[HSE06 ΔSCF on r2SCAN+rVV10 geometries] bare monoclinic HfO2(001), surface Hf atom (bonded to 4 O, and to 2 F of the adsorbate; 0.8 Å below the adsorbate-free surface's top heavy atom) beside reacted SiF4 (split into F3Si (on Hf and O) and F (on Hf)), coverage 0.95 per nm² (remark: its lab check passed, but had no case like this; the surface is metastable, as it has a lower form; its calibration, in a metal, may not carry over; other products may be lower; less sure for a transition metal in a compound): BE(Hf 4f7/2) relative to E_vac of the surface prior to adsorption (single-line experimental calibration) = 22.43 eV